Simulation summary

TaNbAsP (Imm2), (100) surface, 8.3 Å film
functional: PBE
workfunction: 4.69 eV

TiWNi4 (C2/m), (100) surface, 3.9 Å film
functional: WC
workfunction: 4.33 eV

rutile hafnia, (001)-oriented surface, 6.4 Å film
functional: revPBE
ionization potential (IP): 6.18 eV

rhombohedral Hf3Si3N8 (R3, rhombohedral), Se_N (next to 3 Si), 1 in 16
functional: PBE
lattice parameter along the a axis: 9.911 angstrom
cell parameter along the c axis: 6.419 angstrom
mean dopant-site bond length (CN = 3): 2.434 angstrom
ΔV_atom/V_atom: 9.772 %

FeAs4 (C2/c), (001) surface, 20.7 Å film
functional: PBE
remark: doubtful: it includes the strain energy of another functional's geometry
surface energy per unit area: 0.53 J m⁻²

Si2GeO6 (C222)
functional: rigid-ion Morse (force field)
remark: doubtful: the cell and its end members may not have kept one structure
formation energy referenced to the P6422 phases of SiO2 and GeO2: 7.223 meV per atom

4H hexagonal silver, neutral v_Ag (site 1 of 2), 36-atom cell, from the pure elements
functional: EAM (force field)
ΔEf: 0.97 eV

anatase-type zirconium dioxide, (110)-oriented surface, 7.1 Å film
functional: PBE
remark: doubtful: it includes the strain energy of another functional's geometry
surface energy per unit area: 1.54 J m⁻²
observed: ZrO2 (monoclinic, P21/c): mean surface energy 1.9 J/m² (surface enthalpy, derived from calorimetric data)

monoclinic Ni2GeSi (P21/m, monoclinic)
functional: SevenNet-0 (machine-learned potential)
lowest ω_opt(Γ) (< 0 if imaginary): 90.41 cm-1

monoclinic Pt3PdS3Te (Pm, monoclinic)
functional: PET-OMat-S (machine-learned potential)
formation energy from the elements: -0.34 eV atom⁻¹

hexagonal Nb3CrS6 (P6322, hexagonal), neutral Cr_Nb (site 2 of 2), 40-atom cell
functional: AM05
electronic DOS in a window of about ±0.4 eV centered on the Fermi energy: 0.294 states/eV per atom
spin polarisation in the vicinity of the Fermi level: 51.72 %
net μ_spin per cell: 13.12 Bohr magnetons
maximum site-projected spin moment: 2.825 Bohr magnetons

tetragonal MoMgPbSrO6 (I-4, tetragonal)
functional: PBEsol
calculated density: 6.888 g/cm^3
mean distance to the closest neighbouring atom: 2.067 angstrom
lattice parameter along the a axis: 5.553 angstrom
cell parameter along the c axis: 7.989 angstrom
mean interatomic distance between strontium and its 12 nearest neighbouring atoms: 2.800 angstrom
mean interatomic distance between lead and its 12 nearest neighbouring atoms: 2.800 angstrom

tetragonal PdCs2I6 (I4/mmm, tetragonal)
functional: PBE
volume per atom: 44.2 Å³/atom

mullite-type Al4Bi2O9, neutral v_Bi, 30-atom cell
functional: r²SCAN
net μ_spin per cell: 1 Bohr magnetons
maximum site-projected spin moment: 0.487 Bohr magnetons

rhombohedral TaLi2SbO6 (R-3, rhombohedral), neutral v_Ta, 40-atom cell
functional: SCAN
net μ_spin per cell: 5 Bohr magnetons
maximum site-projected spin moment: 0.571 Bohr magnetons

trigonal CuAgI2 (P3m1, trigonal), neutral Cu_Ag, 36-atom cell, from the pure elements
functional: MACE-MPA-0 (machine-learned potential)
ΔEf: 0.23 eV